{"formula": "HfSSe", "sg": "P3m1", "case": "-4.5% biaxial strain in the (0001) plane", "xc": "GW (G0W0@r2SCAN)", "calculated smallest direct gap [eV]": 2.037}
{"formula": "VFeF₆", "sg": "R3̄, No. 148", "case": "+2% (0001) biaxial strain, out-of-plane dimension fixed", "xc": "HSE12", "magnetic moment [μB per atom]": 0.38}
{"formula": "ZrTiSi₂", "sg": "Pmn2₁, No. 31", "xc": "SevenNet-l3i5 (machine-learned potential)", "volume [Å³ per atom]": 16.5}
{"formula": "Sb₂O₃", "sg": "P2₁/c, No. 14", "case": "biaxial ε∥ = -1.2%, (010) plane", "experimental value": "unstrained Sb2O3 (orthorhombic, Pccn): optical gap 3.3 eV", "xc": "TASK", "calculated smallest direct gap [eV]": 3.630}
{"formula": "CsNaHgS₂", "sg": "I4̄m2, No. 119", "xc": "vdW-DF-C09", "elastic Debye temperature [K]": 199.7}
{"formula": "BaSrTe2", "sg": "P4/mmm", "xc": "PBEsol", "mean electronic relative permittivity": 6.252, "long-wavelength refractive index (mean over directions)": 2.501, "birefringence (extraordinary less ordinary index)": -0.002}
{"formula": "Pd5Ni", "sg": "P4/mmm", "xc": "PET-OMat-S (machine-learned potential)", "volume [Å³ per atom]": 14.6}
{"formula": "Pb₃CdSSe₃", "sg": "Imm2, No. 44", "xc": "GLLB-SC", "calculated smallest direct gap [eV]": 1.856}